DFT results

[GFN1-xTB (tight binding)] ordered Si₀.₇₅Sn₀.₂₅ [P4̄m2], +1.6% biaxial strain parallel to (001), zero out-of-plane strain: total energy per atom referenced to zero strain = 6.229 meV/atom, mean in-plane normal stress in the tension-positive convention = 2.498 GPa
[vdW-DF-cx] NbHf₂TiSi₄ [Pmmm]: electronic density of states near the Fermi level (within about 0.2 eV) = 0.515 states/eV per atom
[MACE-MPA-0 (machine-learned potential)] InScO2 [P63/mmc]: G_Hill = 59.23 GPa, Young's modulus (Voigt–Reuss–Hill average) = 153.1 GPa, elastic stiffness coefficient c11 = 219.3 GPa, elastic stiffness coefficient c12 = 71.02 GPa, elastic stiffness coefficient c13 = 45.68 GPa, elastic stiffness coefficient c33 = 360.8 GPa
[r²SCAN] FeAsI [Pmn2₁]: hole effective mass (harmonic mean over directions) = 0.827 m₀, G_Hill = 63.09 GPa, Young's modulus (Voigt–Reuss–Hill average) = 150.6 GPa, isotropic Poisson ratio (VRH) = 0.193, longitudinal wave velocity of the polycrystalline aggregate = 4.780 km/s
[PBEsol+U] Zn₅CdS₆ [P3m1], P = 0.5 GPa: effective mass of electrons = 0.18 m₀
[BLYP] layered CoLiO₂, biaxial ε∥ = -0.5%, (112̄0) plane (remark: doubtful): hole effective mass (harmonic mean over directions) = 3.746 m₀
[AM05] LaPd2P2 [I4/mmm] (remark: without LO-TO splitting): ω_max(Γ) = 403 1/cm
[PBE] Co₂SbAsS₂ [P2₁] (remark: doubtful): effective mass of electrons = 3.39 m₀
[SCAN] SnAsO₃ [Fm3̄m]: hole effective mass (harmonic mean over directions) = 1.006 m₀
[RPBE] TiZrHf₂O₈ [I4̄2m] (remark: doubtful: it includes the strain energy of another functional's geometry): E_form = -3.13 eV per atom
[PET-OMat-S (machine-learned potential)] Ga₄InAs₂Sb₃ [R3m]: lowest Γ-point phonon frequency excluding acoustic modes (imaginary reported as negative) = 31.49 1/cm
[PBEsol] MnOBr, 2D slab: magnetization M = 1.33 Bohr magnetons per atom
[LAK] Ge2SiC [P-4m2], +1% biaxial strain in the (100) plane: electronic density of states near the Fermi level (within about 0.2 eV) = 0.020 states/eV per atom, total energy per atom referenced to zero strain = 2.839 meV/atom, mean in-plane normal stress in the tension-positive convention = 2.401 GPa
[PBE] TiHfSr₂O₆ [P4/mmm], P = 12 GPa: volume = 12.4 Å3/atom
[WC] Ga₂NP [P3m1], biaxial ε∥ = +1.5%, (0001) plane (remark: doubtful: it includes the strain energy of another functional's geometry): total energy per atom referenced to zero strain = 9.206 meV/atom
[PBE] NbZrHf₂O₈ [Pmm2], uniaxially strained by +1.5% along [100], zero transverse strain: calculated E_gap = 0.00 eV
[PBE] ScBCO, 2D slab, in the unit cell of InBCO: effective mass of electrons = 1.08 m₀
[LDA] Ni₂PtGeSi₂ [Pmm2]: electronic density of states near the Fermi level (within about 0.4 eV) = 0.269 states/eV per atom
[r²SCAN+rVV10] Mn4Pd2AlBi [Cm] (remark: not the ground state): magnetization M = 1.95 Bohr magnetons per atom
[PBE+D3] AuSbSSe [R3m]: effective mass of electrons = 0.22 m₀
[PBE] Al₂YLaO₆ [P4/mmm]: calculated smallest direct gap = 3.527 eV
[PBEsol] LiHNb2O6 [R3], at 1.5 GPa: volume = 9.5 Å3/atom
[PBEsol] Ti₂MoHfO₈ [Cmm2]: crystal density = 6.226 g/cc, mean nearest-neighbour (NN) spacing = 1.974 angstrom, a-axis length = 6.578 angstrom, unit cell dimension b = 6.658 angstrom, c = 6.067 angstrom, average distance from the Mo site to its 6 nearest neighbors = 1.996 angstrom
[PET-OMAD-S (machine-learned potential)] WTi₃Si₄ [Pm]: G_Hill = 102.9 GPa, Young's modulus (Voigt–Reuss–Hill average) = 255.6 GPa, isotropic Poisson ratio (VRH) = 0.242, longitudinal wave velocity of the polycrystalline aggregate = 6.865 km/s, transverse elastic wave velocity in the polycrystal = 4.007 km/s, Debye temperature (elastic) = 545.9 K
[r²SCAN] NbRuN₂ [I4₁/amd], in the unit cell of TiNbN₂: electronic density of states near the Fermi level (within about 0.2 eV) = 0.636 states/eV per atom
[r²SCAN] ordered Ga₀.₂Al₀.₈Sb [Cm] (remark: doubtful: it includes the strain energy of another functional's geometry): E_form = -0.25 eV per atom
[PBEsol] ordered Cd₀.₅Hg₀.₅O [P4/mmm]: electronic density of states near the Fermi level (within about 0.2 eV) = 0.171 states/eV per atom, average Fermi velocity = 3.644 10⁵ m/s
[Vashishta (force field)] wurtzite InP [P6₃mc], P = 1.5 GPa: lowest Γ-point phonon frequency excluding acoustic modes (imaginary reported as negative) = 65.93 1/cm
[PBE] ZnHg₃S₂Se₂ [I4/mmm]: electronic density of states near the Fermi level (within about 0.2 eV) = 0.364 states/eV per atom
[PBEsol] Ga₃NAs₂ [I4̄m2], in the unit cell of Al₃NAs₂: mean nearest-neighbour (NN) spacing = 2.218 angstrom, average distance from the Ga site to its first coordination shell = 2.218 angstrom
[RPBE] InAl5As6 [P3m1]: volume = 25.1 Å3/atom
[PBE] Sn₂Cu₃In₂Pd [Pm], in the unit cell of PdAg₂Cu₃Sn₂: mean nearest-neighbour (NN) spacing = 2.707 angstrom, average distance from the In site to its 12 nearest neighbors = 2.904 angstrom